First-principles data

| Crystal | Case | Method | Remark | Result |
|---|---|---|---|---|
| monoclinic hafnium(IV) oxide | As on the Hf site, overall spin moment 1 μB when the defect charge is -2, 0 μB when it is -3 | hybrid DFT (HSE06) | one charge is never the lowest (negative U); the same atoms are lower as another defect; the host also self-traps holes; such energies were too low in their lab check | vertical transition energy for radiative hole capture, initial charge state -3 3.86 eV |
| diamond cubic elemental silicon | N-vacancy complex, overall spin moment 0 μB when the defect charge is +1, 1 μB when it is 0 | hybrid DFT (HSE06) | such energies were too low in their lab check | vertical emission energy for radiative electron capture at charge state +1 0.78 eV; E_opt (vertical), electron photoionization to the conduction band from charge 0 1.09 eV; vertical transition energy for radiative hole capture, initial charge state 0 0.05 eV; vertical absorption energy for exciting a valence band electron to the defect at charge +1 0.36 eV |
| beta-trisilicon tetranitride | N-on-Si antisite, μ_tot(q = 0) = 1 μB, μ_tot(q = -1) = 0 μB, q = -1 in a metastable atomic configuration | DFT (r2SCAN) | such energies were too low in their lab check | vertical emission energy for radiative electron capture at charge state 0 2.47 eV; E_opt (vertical), electron photoionization to the conduction band from charge -1 3.86 eV; vertical transition energy for radiative hole capture, initial charge state -1 1.13 eV; vertical absorption energy for exciting a valence band electron to the defect at charge 0 2.52 eV |
| 4H-carborundum | Au in an interstitial position, μ_tot(q = +1) = 0 μB, μ_tot(q = 0) = 1 μB, q = +1 in a metastable atomic configuration | DD-r2SCAN | one charge is never the lowest (negative U); such values missed their lab check | vertical emission energy for radiative electron capture at charge state +1 0.66 eV; E_opt (vertical), electron photoionization to the conduction band from charge 0 2.15 eV; vertical transition energy for radiative hole capture, initial charge state 0 1.36 eV; vertical absorption energy for exciting a valence band electron to the defect at charge +1 2.84 eV |
| wurtzite gallium mononitride | Ga-on-N antisite, overall spin moment 0 μB when the defect charge is +4, 1 μB when it is +3 | DD-r2SCAN | one charge is never the lowest (negative U); such values missed their lab check | vertical emission energy for radiative electron capture at charge state +4 1.77 eV; E_opt (vertical), electron photoionization to the conduction band from charge +3 3.22 eV; vertical transition energy for radiative hole capture, initial charge state +3 0.47 eV; vertical absorption energy for exciting a valence band electron to the defect at charge +4 1.92 eV |